We ran HSE06 on In₂Se₃S₂ in Cm and found that its average distance from the In site to its 4 nearest neighbors is 2.555 Å. We ran HSE06 on SbIn₃S₄Te₂ in Cm and found that its average distance from the In site to its 4 nearest neighbors is 2.626 Å.